Relaxed structures from a DFT study of interstitial O near the interface of amorphous La2O3 on amorphous SiO2

They can include metastable forms and reference structures, such as a clean host or a free molecule. Learned potentials proposed many of the starting structures, and made any amorphous part.

A periodic cell (La36O125Si35, charge +1, net moment 1 μB), relaxed in r2SCAN:
196
Lattice="11 0 0 0 11 0 0 0 26.0342" pbc="T T T"
O 4.539 5.785 0.011
La 4.954 10.467 0.002
Si 1.386 3.872 0.071
O 5.713 8.108 0.255
O 0.941 8.198 0.313
La 1.371 0.823 0.448
O 7.434 10.83 0.54
O 9.987 0.443 0.808
La 8.753 2.964 0.779
O 2.761 3.327 0.825
O 0.143 3.296 0.942
La 10.381 6.416 0.865
O 3.071 10.381 1.068
La 2.85 7.146 1.356
O 6.057 3.284 1.564
O 8.829 4.973 2.188
La 7.301 9.029 2.445
O 5.433 10.635 2.419
O 0.989 6.135 2.552
O 9.579 8.356 2.6
La 6.502 5.351 2.757
O 1.318 0.794 2.901
O 8.6 2.026 2.893
O 4.161 5.832 2.921
La 10.104 0.023 3.275
La 2.774 3.987 3.255
La 6.368 1.601 3.439
O 2.74 8.348 3.411
La 3.237 10.614 3.415
O 6.464 7.501 3.979
O 3.834 2.195 4.219
La 9.68 3.953 4.211
La 0.233 7.567 4.214
O 7.967 10.298 4.327
O 6.904 4.002 4.516
O 1.044 3.835 4.787
O 10.305 1.703 4.991
La 4.098 7.212 4.965
O 0.246 9.787 5.086
La 1.511 1.641 5.564
O 3.649 5.028 5.628
O 9.921 5.881 5.599
O 6.286 1.345 5.801
La 7.611 8.416 6.02
O 1.826 7.434 6.131
O 3.058 10.696 6.074
La 5.34 3.512 6.23
La 8.598 0.973 6.332
La 1.481 5.176 6.774
O 5.467 8.139 6.794
La 1.356 9.499 7.068
O 7.497 10.286 7.442
La 5.118 10.709 7.425
O 1.704 2.788 7.58
O 8.783 2.997 7.591
O 10.627 0.18 7.857
La 8.793 5.553 7.87
O 8.808 7.864 7.987
O 6.185 4.862 8.065
O 5.058 1.957 8.291
O 10.94 5.174 8.58
O 3.341 9.116 8.708
O 2.922 5.399 8.845
La 4.793 6.76 8.933
La 10.733 2.595 9.057
La 9.166 9.864 9.239
La 7.113 2.796 9.297
La 3.247 2.963 9.364
O 4.567 9.355 9.508
O 8.432 4.605 10.105
O 9.101 1.454 10.189
O 6.969 10.682 10.314
La 1.138 6.022 10.466
O 0.268 8.739 10.63
O 2.427 1.152 10.712
O 1.173 3.668 10.673
O 6.019 6.737 11.042
La 2.505 9.771 10.991
O 3.076 7.307 11.189
O 4.101 3.806 11.536
O 6.541 2.553 11.601
O 8.561 9.746 11.575
La 6.304 8.918 11.754
La 7.952 5.329 12.123
La 8.457 1.119 12.281
Si 5.333 3.214 12.433
La 1.943 2.569 12.511
O 4.59 10.449 12.469
O 10.59 6.239 12.64
La 4.16 6.147 12.809
La 10.258 8.735 12.788
O 0.034 1.466 13.112
O 5.893 4.501 13.232
O 1.87 5.033 13.177
O 1.505 9.751 13.189
O 4.576 2.045 13.335
O 8.816 3.381 13.262
O 8.083 7.591 13.357
Si 4.649 0.445 13.717
Si 0.512 5.621 13.832
O 5.6 7.741 13.929
O 9.49 10.702 14.09
O 6.063 0.258 14.544
Si 10.577 0.804 14.53
O 3.29 0.265 14.592
Si 7.06 7.736 14.62
Si 2.018 10.242 14.633
Si 9.414 3.51 14.747
O 10.701 4.527 14.724
O 0.921 6.876 14.86
O 0.826 0.109 15.343
O 9.899 2.07 15.346
O 3.468 6.343 15.416
O 2.495 8.91 15.44
O 7.338 9.131 15.419
O 8.228 4.098 15.703
O 7.354 6.577 15.715
Si 2.183 7.364 15.756
Si 6.668 10.513 15.879
O 5.597 4.737 16.194
Si 7.189 5.128 16.387
Si 4.188 5.4 16.596
O 7.755 0.432 16.654
O 5.422 10.247 16.878
O 3.064 4.29 16.95
O 2.029 7.29 17.369
O 0.935 2.874 17.744
O 4.438 6.401 17.844
Si 8.24 1.153 18.016
O 7.556 5.163 17.979
O 9.85 1.327 18.121
O 7.523 2.594 18.189
Si 2.348 3.519 18.181
Si 3.293 7.418 18.401
Si 5.153 9.869 18.423
O 3.872 8.903 18.494
O 3.386 2.368 18.632
Si 10.715 2.539 18.764
O 9.724 3.821 18.924
Si 8.102 3.94 18.893
O 6.486 9.141 19.043
O 4.808 0.214 19.259
O 7.81 0.33 19.329
O 1.95 4.524 19.399
Si 3.745 1.297 19.785
O 2.849 6.933 19.85
Si 7.578 9.895 19.987
O 0.336 2.163 20.224
O 9.03 9.198 20.218
O 2.407 0.529 20.271
O 7.579 4.066 20.42
Si 2.506 5.519 20.541
O 4.389 2.153 21.011
Si 1.078 0.998 21.084
O 3.852 4.815 21.09
O 0.333 8.197 21.184
O 0.022 10.79 21.177
Si 10.244 9.389 21.301
O 6.824 10.103 21.398
O 1.491 5.92 21.75
Si 4.385 3.519 21.872
Si 7.433 3.815 21.999
Si 1.339 7.479 22.235
O 2.867 8.089 22.241
O 5.861 3.835 22.419
O 1.618 1.53 22.521
O 8.015 2.367 22.48
O 9.539 9.357 22.747
O 8.13 5.004 22.828
Si 6.319 10.069 22.895
O 4.764 9.679 23.125
O 3.475 3.325 23.205
Si 3.879 8.349 23.454
O 6.407 0.531 23.589
O 0.815 7.766 23.739
Si 2.448 2.161 23.766
O 4.919 7.171 23.818
O 7.178 9.009 23.765
Si 7.586 1.64 23.874
Si 8.761 8.68 23.958
O 8.995 7.104 24.087
Si 8.308 5.643 24.3
O 8.847 0.849 24.539
O 1.353 2.931 24.71
O 0.977 10.338 24.725
O 3.38 1.296 24.774
O 3.04 8.642 24.826
O 7.02 2.679 24.947
Si 1.337 8.817 24.92
O 6.864 5.912 25.038
O 9.225 4.846 25.317
Si 5.531 6.824 25.309
O 9.219 9.308 25.376
La 4.892 3.515 25.667
O 1.402 5.448 25.907
Si 8.874 10.837 25.853

A periodic cell (La36O125Si35, charge +1, net moment 1 μB), relaxed in r2SCAN:
196
Lattice="11 0 0 0 11 0 0 0 26.0342" pbc="T T T"
Si 1.407 3.89 0.055
O 4.662 5.744 0.076
La 4.938 10.445 0.053
O 5.784 8.089 0.285
O 0.981 8.19 0.379
La 1.374 0.867 0.46
O 7.451 10.834 0.588
La 8.764 2.968 0.737
O 10.014 0.437 0.805
O 2.775 3.34 0.812
O 0.165 3.318 0.927
La 10.377 6.408 0.861
O 3.06 10.482 1.102
La 2.857 7.009 1.374
O 6.125 3.21 1.507
O 8.802 4.972 2.153
La 7.285 8.95 2.406
O 5.421 10.536 2.431
O 0.954 6.065 2.567
O 9.566 8.325 2.583
La 6.468 5.268 2.724
O 8.64 2.018 2.822
O 4.116 5.685 2.939
O 1.325 0.9 2.958
La 10.079 0.012 3.267
La 2.704 3.79 3.287
La 6.395 1.508 3.38
O 2.772 8.298 3.379
La 3.187 10.623 3.47
O 6.449 7.437 3.96
O 4.087 2.19 4.07
La 9.637 3.887 4.172
La 0.219 7.546 4.172
O 7.944 10.277 4.327
O 6.978 3.956 4.502
O 0.987 3.639 4.852
La 4.067 7.111 4.917
O 10.114 1.621 5.02
O 0.316 9.798 4.994
O 3.572 4.902 5.621
O 10.018 5.796 5.588
O 6.247 1.296 5.784
La 1.224 1.488 5.803
O 1.834 7.343 6.047
La 7.519 8.495 5.98
La 5.311 3.436 6.118
O 2.986 10.729 6.059
La 8.448 0.998 6.417
La 1.415 5.108 6.711
O 5.376 8.166 6.742
La 1.36 9.361 7.036
O 8.751 3.083 7.537
La 4.976 10.631 7.518
O 7.409 10.272 7.577
O 1.525 2.801 7.721
La 8.788 5.6 7.728
O 10.692 0.254 7.8
O 8.946 7.922 7.776
O 6.221 4.965 7.972
O 4.984 2.026 8.259
O 10.897 5.203 8.561
O 3.117 9.265 8.573
O 2.86 5.473 8.882
La 4.799 6.853 8.864
La 9.286 9.844 9.141
La 10.552 2.694 9.16
La 7 2.998 9.208
La 3.185 3.038 9.352
O 5.098 9.304 9.642
O 8.743 1.345 10.016
O 8.571 4.584 10.053
La 1.032 5.999 10.374
O 0.222 8.797 10.411
O 1.12 3.692 10.693
O 2.546 1.216 10.787
La 2.392 9.876 10.755
O 6.061 6.595 10.991
O 3.167 7.328 10.956
O 8.444 9.754 11.366
O 6.517 2.722 11.521
O 4.056 3.872 11.572
La 6.247 8.82 11.679
O 3.715 8.254 11.971
La 7.949 5.329 12.059
La 8.276 1.085 12.217
Si 5.332 3.321 12.426
O 5.878 0.03 12.508
La 1.968 2.608 12.544
O 10.661 6.325 12.577
La 10.165 8.777 12.654
O 10.924 1.559 12.806
La 4.172 6.132 12.886
O 1.378 9.681 12.976
O 8.729 3.365 13.22
O 5.912 4.587 13.243
O 1.891 5.075 13.204
O 8.128 7.573 13.34
O 4.637 2.202 13.425
Si 5.006 0.627 13.704
Si 0.524 5.694 13.808
O 5.65 7.714 13.909
O 3.528 10.955 13.877
O 9.614 10.718 13.991
Si 10.664 0.9 14.275
Si 2.113 10.239 14.281
O 10.641 4.599 14.622
Si 7.104 7.771 14.595
Si 9.392 3.536 14.672
O 1.124 0.402 14.909
O 0.929 6.912 14.878
O 5.951 0.57 15.019
O 9.999 2.106 15.196
O 2.477 9.004 15.277
O 7.314 9.25 15.258
O 3.48 6.433 15.438
O 8.232 4.128 15.667
Si 2.196 7.477 15.72
O 7.423 6.665 15.752
Si 6.665 10.512 16.016
O 5.618 4.86 16.203
Si 7.231 5.189 16.378
Si 4.205 5.502 16.627
O 7.825 0.286 16.832
O 3.093 4.381 16.992
O 5.472 10.023 16.991
O 2.066 7.506 17.336
O 0.99 2.896 17.738
O 4.428 6.505 17.875
O 7.602 5.157 17.969
Si 8.316 1.13 18.106
O 9.923 1.333 18.118
O 7.586 2.573 18.191
Si 2.4 3.537 18.19
Si 3.267 7.499 18.446
O 3.452 2.375 18.576
Si 5.207 9.844 18.563
O 3.891 8.941 18.738
Si 10.774 2.554 18.762
O 9.772 3.829 18.918
Si 8.148 3.934 18.883
O 6.553 9.161 19.189
O 4.904 0.269 19.275
O 7.93 0.375 19.472
O 1.988 4.463 19.464
Si 3.81 1.342 19.767
O 2.719 6.926 19.825
Si 7.652 9.933 20.101
O 0.382 2.163 20.223
O 2.477 0.566 20.254
O 9.082 9.193 20.308
O 7.617 4.05 20.409
Si 2.5 5.519 20.571
O 4.421 2.236 20.978
Si 1.143 1.007 21.076
O 3.895 4.901 21.11
O 0.111 10.781 21.181
O 0.367 8.184 21.265
Si 10.309 9.401 21.37
O 6.885 10.178 21.493
O 1.5 5.892 21.802
Si 4.419 3.583 21.867
Si 7.469 3.8 21.99
Si 1.368 7.449 22.306
O 2.906 8.037 22.294
O 5.899 3.874 22.413
O 1.669 1.54 22.515
O 8.007 2.328 22.46
O 8.199 4.974 22.81
O 9.607 9.423 22.818
Si 6.339 10.072 22.968
O 3.505 3.358 23.191
O 4.791 9.648 23.162
Si 3.912 8.318 23.507
O 6.392 0.529 23.679
Si 2.483 2.189 23.758
O 0.861 7.746 23.811
O 7.216 8.998 23.797
Si 7.596 1.633 23.878
O 4.947 7.139 23.872
O 9.057 7.109 24.029
Si 8.805 8.686 23.981
Si 8.38 5.644 24.267
O 8.845 0.83 24.555
O 1.375 2.958 24.688
O 3.409 1.332 24.772
O 1.018 10.326 24.768
O 7.066 2.724 24.91
O 3.085 8.63 24.885
O 6.952 5.932 25.023
Si 1.378 8.809 24.988
O 9.305 4.856 25.282
Si 5.609 6.802 25.343
O 9.223 9.286 25.424
La 4.917 3.468 25.655
O 1.436 5.466 25.894
Si 8.882 10.827 25.88

A periodic cell (La36O125Si35, charge +2), relaxed in r2SCAN:
196
Lattice="11 0 0 0 11 0 0 0 26.0342" pbc="T T T"
La 4.962 10.459 0.018
Si 1.428 3.88 0.061
O 4.679 5.756 0.113
O 5.8 8.101 0.297
La 1.39 0.851 0.448
O 0.981 8.184 0.372
O 7.465 10.846 0.581
La 8.781 2.959 0.73
O 10.023 0.451 0.807
O 2.796 3.326 0.814
La 10.414 6.376 0.833
O 0.181 3.339 0.948
O 3.086 10.463 1.092
La 2.872 7.053 1.37
O 6.119 3.227 1.516
O 8.822 4.989 2.148
La 7.301 8.986 2.41
O 5.447 10.572 2.432
O 0.978 6.083 2.566
O 9.596 8.419 2.65
La 6.481 5.301 2.689
O 8.646 2.024 2.834
O 1.335 0.867 2.967
O 4.136 5.727 2.957
La 10.093 0.008 3.263
La 2.734 3.844 3.257
La 6.406 1.553 3.371
O 2.757 8.323 3.396
La 3.228 10.628 3.436
O 6.467 7.465 3.96
O 4.054 2.216 4.127
La 9.662 3.913 4.154
La 0.243 7.566 4.176
O 7.954 10.307 4.362
O 6.97 3.973 4.479
O 1.023 3.694 4.822
La 4.093 7.15 4.922
O 10.172 1.653 5.013
O 0.301 9.805 5.088
O 10.03 5.811 5.596
La 1.302 1.542 5.717
O 3.604 4.969 5.663
O 6.259 1.295 5.806
La 7.553 8.48 5.978
La 5.328 3.48 6.106
O 1.848 7.395 6.105
O 3.02 10.724 6.058
La 8.506 0.979 6.384
La 1.431 5.132 6.716
O 5.426 8.144 6.76
La 1.386 9.416 7.036
La 5.056 10.764 7.366
O 8.765 3.058 7.54
O 7.424 10.297 7.598
O 1.556 2.798 7.685
La 8.812 5.592 7.741
O 10.707 0.253 7.847
O 8.929 7.912 7.811
O 6.21 4.949 7.977
O 4.987 2.029 8.241
O 10.913 5.189 8.569
O 3.393 9.21 8.664
La 4.813 6.76 8.819
O 2.872 5.44 8.886
La 10.58 2.636 9.126
La 7.027 2.968 9.202
La 9.293 9.837 9.157
La 3.185 3.013 9.351
O 4.603 9.417 9.499
O 8.757 1.337 10.042
O 8.55 4.588 10.049
La 1.032 5.957 10.399
O 0.222 8.814 10.432
O 1.113 3.664 10.685
O 2.512 1.2 10.79
La 2.349 9.891 10.832
O 6.069 6.646 10.934
O 3.166 7.316 10.943
O 8.398 9.736 11.368
O 6.501 2.714 11.51
O 4.035 3.872 11.564
La 6.243 8.781 11.728
O 3.716 8.238 11.962
La 7.956 5.313 12.057
La 8.259 1.08 12.231
O 5.792 0.002 12.442
Si 5.315 3.319 12.41
La 1.946 2.608 12.555
O 10.606 6.314 12.588
La 10.135 8.768 12.67
O 10.927 1.529 12.823
La 4.132 6.123 12.903
O 1.359 9.659 13.004
O 8.725 3.353 13.215
O 5.895 4.597 13.211
O 1.853 5.088 13.165
O 8.07 7.595 13.314
O 4.623 2.196 13.408
Si 4.976 0.615 13.674
Si 0.493 5.689 13.81
O 5.622 7.726 13.906
O 3.492 10.963 13.887
O 9.586 10.704 13.988
Si 10.645 0.877 14.292
Si 2.094 10.222 14.313
O 10.638 4.573 14.622
Si 7.077 7.768 14.605
Si 9.38 3.518 14.675
O 1.089 0.364 14.944
O 5.973 0.547 14.948
O 0.91 6.903 14.873
O 9.975 2.086 15.198
O 2.477 8.979 15.286
O 7.299 9.233 15.281
O 3.458 6.405 15.431
O 8.217 4.113 15.66
O 7.411 6.639 15.724
Si 2.18 7.454 15.728
Si 6.66 10.524 16.006
O 5.605 4.844 16.187
Si 7.216 5.171 16.374
Si 4.192 5.478 16.625
O 7.818 0.309 16.809
O 3.084 4.355 16.985
O 5.452 10.078 16.979
O 2.052 7.476 17.34
O 0.978 2.89 17.744
O 4.42 6.489 17.863
O 7.59 5.152 17.961
Si 8.304 1.131 18.105
O 9.911 1.333 18.123
O 7.572 2.572 18.201
Si 2.392 3.524 18.195
Si 3.266 7.487 18.441
Si 5.198 9.849 18.549
O 3.444 2.365 18.587
O 3.886 8.935 18.698
Si 10.762 2.553 18.77
O 9.76 3.829 18.922
Si 8.137 3.935 18.888
O 6.548 9.153 19.155
O 4.893 0.255 19.295
O 7.913 0.359 19.459
O 1.989 4.467 19.458
Si 3.799 1.332 19.779
O 2.737 6.925 19.831
Si 7.647 9.911 20.081
O 0.373 2.167 20.23
O 2.463 0.558 20.263
O 9.082 9.184 20.294
O 7.603 4.063 20.412
Si 2.504 5.516 20.569
O 4.41 2.224 20.992
Si 1.13 1.006 21.08
O 3.894 4.892 21.114
O 0.091 10.786 21.189
O 0.381 8.192 21.256
Si 10.307 9.395 21.359
O 6.877 10.131 21.479
O 1.504 5.892 21.799
Si 4.415 3.575 21.872
Si 7.463 3.81 21.992
Si 1.377 7.45 22.296
O 2.919 8.03 22.299
O 5.894 3.864 22.428
O 1.663 1.538 22.521
O 8.017 2.344 22.464
O 8.183 4.992 22.814
O 9.606 9.396 22.81
Si 6.353 10.053 22.961
O 3.502 3.358 23.203
O 4.804 9.639 23.189
Si 3.921 8.306 23.515
O 6.418 0.516 23.662
Si 2.485 2.181 23.758
O 0.865 7.744 23.803
O 7.225 8.986 23.806
Si 7.609 1.632 23.871
O 4.956 7.128 23.891
Si 8.815 8.678 23.989
O 9.069 7.102 24.08
Si 8.381 5.637 24.277
O 8.865 0.842 24.553
O 1.379 2.94 24.705
O 3.418 1.322 24.77
O 1.027 10.321 24.77
O 7.067 2.704 24.922
O 3.088 8.617 24.891
Si 1.382 8.801 24.978
O 6.959 5.918 25.053
O 9.312 4.83 25.276
Si 5.623 6.807 25.361
O 9.239 9.296 25.425
La 4.93 3.487 25.63
O 1.469 5.458 25.898
Si 8.898 10.836 25.873

A periodic cell (La36O125Si35), relaxed in r2SCAN:
196
Lattice="11 0 0 0 11 0 0 0 26.0342" pbc="T T T"
O 4.607 5.759 0.01
Si 1.397 3.895 0.056
La 4.927 10.445 0.059
O 5.77 8.088 0.256
O 0.976 8.203 0.358
La 1.374 0.869 0.469
O 7.445 10.849 0.567
La 8.755 2.982 0.745
O 10.011 0.443 0.792
O 2.768 3.346 0.808
O 0.158 3.309 0.919
La 10.36 6.433 0.879
O 3.044 10.455 1.087
La 2.843 7.014 1.369
O 6.132 3.239 1.505
O 8.808 4.976 2.144
La 7.292 8.96 2.392
O 5.412 10.542 2.407
O 9.558 8.274 2.545
O 0.94 6.069 2.564
O 8.645 2.039 2.823
La 6.488 5.296 2.757
O 1.34 0.915 2.934
O 4.123 5.703 2.909
La 10.085 0.032 3.268
La 2.738 3.802 3.294
La 6.398 1.511 3.383
O 2.736 8.293 3.369
La 3.186 10.615 3.48
O 6.437 7.467 3.942
O 4.091 2.182 4.065
La 9.681 3.904 4.162
La 0.234 7.561 4.186
O 7.938 10.286 4.27
O 7.003 4.029 4.522
O 1.028 3.647 4.852
La 4.046 7.128 4.921
O 0.289 9.819 4.943
O 10.156 1.645 5.009
O 3.595 4.907 5.6
O 10.051 5.782 5.582
O 6.332 1.401 5.723
La 1.273 1.495 5.787
La 7.491 8.52 5.969
O 2.98 10.701 5.992
La 5.342 3.445 6.143
O 1.834 7.345 6.062
La 8.482 1.022 6.416
La 1.45 5.108 6.735
O 5.32 8.19 6.702
La 1.313 9.391 7.06
O 7.424 10.287 7.491
O 8.775 3.079 7.572
O 1.527 2.775 7.726
La 8.808 5.589 7.721
O 8.927 7.916 7.739
La 4.931 10.503 7.669
O 10.621 0.231 7.842
O 6.289 4.975 7.964
O 5.011 2.036 8.283
O 10.912 5.197 8.564
O 2.939 9.659 8.632
O 2.864 5.433 8.893
La 4.92 6.833 8.909
La 10.554 2.668 9.171
La 7.012 2.997 9.243
La 9.171 9.817 9.15
La 3.184 3.012 9.374
O 5.642 9.006 9.517
O 8.715 1.354 10.05
O 8.568 4.599 10.075
La 1.038 5.989 10.379
O 0.131 8.756 10.451
O 1.095 3.692 10.713
La 2.247 9.913 10.76
O 2.522 1.255 10.854
O 3.177 7.374 10.865
O 6.022 6.479 11.091
O 8.464 9.794 11.427
O 6.52 2.757 11.571
O 4.048 3.872 11.589
La 6.272 8.82 11.64
O 3.735 8.322 11.861
La 7.925 5.296 12.094
La 8.262 1.076 12.253
O 5.828 0.037 12.456
Si 5.31 3.329 12.466
La 1.952 2.64 12.576
O 10.629 6.311 12.604
La 10.132 8.757 12.691
O 10.936 1.519 12.844
La 4.186 6.176 12.825
O 1.349 9.624 13.043
O 1.896 5.119 13.175
O 8.746 3.342 13.257
O 5.868 4.577 13.319
O 4.605 2.188 13.437
O 8.096 7.544 13.353
Si 4.982 0.61 13.677
Si 0.526 5.695 13.809
O 3.515 10.931 13.905
O 5.61 7.703 13.963
O 9.596 10.71 14.05
Si 10.667 0.874 14.315
Si 2.108 10.208 14.318
O 10.692 4.562 14.631
Si 7.075 7.757 14.605
Si 9.424 3.521 14.697
O 0.925 6.899 14.898
O 1.121 0.366 14.96
O 5.972 0.55 14.967
O 10.023 2.095 15.237
O 2.499 8.978 15.315
O 7.317 9.23 15.277
O 3.481 6.4 15.44
O 8.273 4.136 15.694
Si 2.205 7.447 15.728
O 7.419 6.659 15.769
Si 6.673 10.514 15.993
O 5.639 4.828 16.23
Si 7.246 5.183 16.388
Si 4.22 5.479 16.619
O 7.829 0.302 16.806
O 3.11 4.355 16.994
O 5.474 10.063 16.983
O 2.067 7.464 17.347
O 0.998 2.882 17.741
O 4.441 6.484 17.871
O 7.62 5.164 17.981
Si 8.318 1.132 18.088
O 9.927 1.324 18.125
O 7.596 2.578 18.185
Si 2.407 3.528 18.192
Si 3.282 7.479 18.438
Si 5.208 9.843 18.547
O 3.452 2.365 18.595
O 3.898 8.929 18.705
Si 10.781 2.545 18.764
O 9.784 3.822 18.922
Si 8.16 3.934 18.884
O 6.552 9.153 19.172
O 4.899 0.253 19.288
O 7.917 0.372 19.447
O 1.987 4.468 19.455
Si 3.809 1.327 19.78
O 2.749 6.921 19.829
Si 7.649 9.931 20.082
O 0.389 2.158 20.225
O 2.475 0.55 20.264
O 9.083 9.198 20.285
O 7.626 4.048 20.406
Si 2.506 5.516 20.567
O 4.423 2.217 20.992
Si 1.143 1.001 21.084
O 3.893 4.882 21.105
O 0.356 8.18 21.246
O 0.106 10.779 21.184
Si 10.301 9.398 21.359
O 6.89 10.178 21.477
O 1.503 5.896 21.793
Si 4.421 3.571 21.872
Si 7.473 3.802 21.987
Si 1.363 7.455 22.291
O 2.894 8.055 22.267
O 5.902 3.873 22.403
O 1.671 1.541 22.518
O 8.014 2.333 22.453
O 8.199 4.981 22.802
O 9.591 9.416 22.8
Si 6.33 10.088 22.949
O 4.779 9.669 23.118
O 3.506 3.356 23.194
Si 3.905 8.34 23.477
O 6.384 0.547 23.651
Si 2.481 2.19 23.766
O 4.949 7.166 23.829
O 0.854 7.757 23.792
O 7.201 9.019 23.789
Si 7.593 1.64 23.871
O 9.028 7.118 24.02
Si 8.787 8.695 23.973
Si 8.362 5.649 24.265
O 8.842 0.829 24.534
O 1.372 2.964 24.684
O 1.011 10.338 24.745
O 3.408 1.332 24.775
O 7.062 2.731 24.901
O 3.08 8.645 24.855
O 6.921 5.924 24.998
Si 1.373 8.823 24.97
O 9.287 4.87 25.282
Si 5.583 6.809 25.309
O 9.216 9.295 25.411
La 4.916 3.482 25.676
O 1.419 5.47 25.892
Si 8.879 10.838 25.868

A periodic cell (La36O125Si35, charge -2), relaxed in r2SCAN:
196
Lattice="11 0 0 0 11 0 0 0 26.0342" pbc="T T T"
Si 1.341 3.873 0.078
La 4.873 10.45 0.072
O 5.684 8.104 0.254
O 0.897 8.177 0.321
La 1.289 0.837 0.501
O 7.37 10.806 0.548
O 9.934 0.401 0.838
La 8.676 2.989 0.803
O 0.086 3.239 0.881
O 2.697 3.323 0.854
La 10.279 6.445 0.981
O 2.98 10.422 1.084
La 2.761 7.025 1.416
O 6.068 3.275 1.531
O 8.745 4.955 2.211
O 5.346 10.552 2.421
La 7.189 8.983 2.506
O 0.852 6.083 2.631
O 9.484 8.272 2.613
O 8.546 2.012 2.844
La 6.403 5.339 2.803
O 1.19 0.792 2.925
O 4.04 5.719 2.909
La 9.974 10.986 3.323
La 6.282 1.554 3.438
La 2.663 3.816 3.37
O 2.614 8.276 3.413
La 3.116 10.607 3.5
O 3.919 2.07 4.015
O 6.308 7.479 4.01
La 9.543 3.873 4.298
La 0.148 7.529 4.334
O 7.818 10.264 4.356
O 6.884 4.049 4.525
O 0.937 3.578 4.899
O 10.032 1.607 5.043
La 3.913 7.161 5.01
O 0.132 9.787 5.108
O 3.528 4.888 5.562
O 9.954 5.771 5.633
O 6.261 1.484 5.718
La 1.147 1.422 5.827
O 2.95 10.449 5.934
La 7.335 8.464 6.127
O 1.742 7.338 6.235
La 5.31 3.523 6.284
La 8.358 0.957 6.483
O 5.176 8.095 6.816
La 1.434 4.994 6.851
La 1.196 9.462 7.195
O 8.684 3.06 7.539
O 7.22 10.253 7.612
O 1.425 2.649 7.713
La 4.731 10.471 7.73
O 10.478 0.272 7.777
O 8.77 7.891 7.836
La 8.777 5.556 7.882
O 6.281 4.941 7.979
O 4.983 1.998 8.27
O 10.909 5.047 8.659
O 2.568 10.703 8.693
O 2.896 5.03 8.793
La 4.726 6.583 9.061
La 10.43 2.558 9.19
La 9.134 9.863 9.237
La 6.961 2.881 9.334
La 3.052 2.486 9.44
O 4.792 8.968 9.611
O 8.614 1.306 10.01
O 8.517 4.561 10.107
O 0.062 8.847 10.32
La 1.192 5.599 10.528
La 2.461 9.5 10.736
O 1.158 3.239 10.761
O 2.952 7.078 10.89
O 5.944 6.522 11.094
O 3.155 0.927 11.388
O 8.321 9.748 11.413
O 3.986 3.893 11.451
O 6.565 3.036 11.614
La 6.109 8.932 11.632
O 5.789 0.334 11.869
La 7.83 5.238 12.139
Si 5.196 3.357 12.421
O 4.083 9.706 12.434
La 7.93 1.026 12.526
Si 4.262 0.413 12.565
O 10.637 6.231 12.627
La 10.113 8.736 12.583
La 4.141 6.3 12.787
La 2.075 2.605 12.875
O 0.162 1.476 13.043
O 1.313 9.543 12.973
O 4.573 2.076 13.203
O 1.891 5.06 13.181
O 8.785 3.325 13.278
O 5.622 4.604 13.369
O 8.162 7.491 13.352
Si 0.523 5.637 13.84
O 3.132 0.35 13.945
O 5.688 7.708 13.923
O 9.534 10.666 13.923
Si 2.032 10.192 14.262
Si 10.634 0.742 14.38
O 6.796 0.472 14.533
Si 7.146 7.717 14.601
Si 9.458 3.432 14.722
O 10.75 4.463 14.68
O 0.963 6.829 14.919
O 2.611 8.916 15.152
O 0.883 10.993 15.153
O 9.975 1.984 15.283
O 3.545 6.374 15.383
O 7.45 9.055 15.465
O 8.322 4.039 15.742
O 7.427 6.519 15.688
Si 2.27 7.436 15.663
Si 6.976 10.575 15.806
O 5.67 4.705 16.234
Si 7.268 5.089 16.373
Si 4.268 5.424 16.539
O 5.603 10.421 16.741
O 8.062 0.184 16.901
O 3.117 4.327 16.883
O 2.154 7.466 17.289
O 0.991 2.954 17.752
O 4.505 6.419 17.8
O 7.629 5.14 17.978
Si 8.407 1.111 18.141
Si 2.414 3.602 18.138
O 7.674 2.561 18.173
O 10.011 1.329 18.274
Si 3.421 7.517 18.316
Si 5.3 10.002 18.25
O 4.056 8.979 18.361
O 3.425 2.443 18.617
Si 10.826 2.603 18.825
Si 8.181 3.926 18.887
O 6.622 9.29 18.921
O 9.807 3.859 18.983
O 4.882 0.299 19.155
O 2.039 4.659 19.32
O 7.932 0.461 19.554
Si 3.812 1.343 19.731
O 2.974 7.051 19.787
Si 7.616 9.96 20.006
O 2.489 0.553 20.245
O 9.056 9.233 20.246
O 0.5 2.27 20.275
O 7.625 4.046 20.407
Si 2.601 5.635 20.472
O 4.436 2.2 20.969
Si 1.173 1.028 21.082
O 3.9 4.872 21.065
O 0.069 10.855 21.141
O 0.353 8.267 21.189
Si 10.272 9.463 21.311
O 6.747 10.004 21.368
O 1.556 6.008 21.666
Si 4.415 3.559 21.843
Si 7.469 3.827 21.99
Si 1.364 7.536 22.225
O 2.878 8.169 22.239
O 5.893 3.863 22.383
O 1.697 1.491 22.542
O 8.061 2.394 22.495
O 8.156 5.025 22.809
O 9.571 9.45 22.761
Si 6.306 10.078 22.887
O 3.496 3.347 23.163
O 4.755 9.718 23.178
O 6.42 0.564 23.501
Si 3.866 8.388 23.481
O 0.834 7.77 23.731
O 7.187 9.034 23.745
Si 2.485 2.19 23.778
O 4.892 7.193 23.81
Si 7.578 1.659 23.871
Si 8.772 8.716 23.937
O 9.01 7.14 23.986
Si 8.319 5.692 24.277
O 8.807 0.85 24.571
O 1.375 2.982 24.675
O 0.956 10.333 24.738
O 3.412 1.349 24.799
O 6.975 2.695 24.919
O 3.022 8.653 24.85
O 6.871 5.984 24.987
Si 1.317 8.814 24.951
O 9.206 4.907 25.321
Si 5.511 6.832 25.301
O 9.188 9.307 25.378
La 4.843 3.487 25.725
Si 8.816 10.825 25.884
O 1.342 5.451 25.958
O 4.533 5.773 26.017
